[DFT-PBE] GaAlN2 (Pmc21) (remark: doubtful: it includes the strain energy of another functional's geometry): formation energy = -0.9 eV per atom
[DFT-PBEsol] orthorhombic NbTaAsP (#44) (remark: doubtful: it includes the strain energy of another functional's geometry): formation energy = -0.8 eV per atom
[DFT-PBEsol] trigonal Ag2BaS2 (#164) (remark: doubtful: it includes the strain energy of another functional's geometry): formation energy = -0.9 eV per atom
[MACE-MPA-0 (machine-learned potential)] orthorhombic AlTi2As (#44): formation energy = -0.5 eV per atom
[PET-OMat-S (machine-learned potential)] chalcopyrite magnesium silicon arsenide: formation energy = -0.3 eV per atom
[DFT (LDA)] cubic vacancy-ordered double perovskite rubidium hexaiodostannate: formation energy = -1.5 eV per atom
[PET-OMAD-S (machine-learned potential)] 3R-tantalum(IV) sulfide (remark: doubtful: it includes the strain energy of another functional's geometry): formation energy = -1.1 eV per atom; vs experimental value: TaS2 (phase not stated): formation enthalpy -354 kJ/mol (298.15 K)
[DFT-PBEsol] rhombohedral Al2GaIn2P5 (#160): formation energy = -0.4 eV per atom
[DFT-PBEsol] ZrSi2-type hafnium disilicide: formation energy = -0.7 eV per atom
[DFT (r2SCAN)] orthorhombic Sn4Cu (#68): formation energy = 0.1 eV per atom
[PET-OMAD-S (machine-learned potential)] trigonal B6N3AsP2 (#157): formation energy = -0.2 eV per atom
[DFT (LDA)] orthorhombic MoWTe4 (#31) (remark: doubtful: it includes the strain energy of another functional's geometry): formation energy = -0.2 eV per atom
[DFT-PBE] triclinic MoTe4Br (#2) (remark: doubtful: it includes the strain energy of another functional's geometry): formation energy = -0.3 eV per atom
[DFT-PBE] hexagonal CuSe (copper monoselenide) (#194): formation energy = -0.1 eV per atom; vs experimental value: CuSe (hexagonal, P63/mmc): formation enthalpy -40 kJ/mol
[WC] monoclinic GaAlSc2N4 (#8) (remark: doubtful: it includes the strain energy of another functional's geometry): formation energy = -1.3 eV per atom
[PET-OMAD-S (machine-learned potential)] rhombohedral Ge4Te3Se (#160): formation energy = -0.1 eV per atom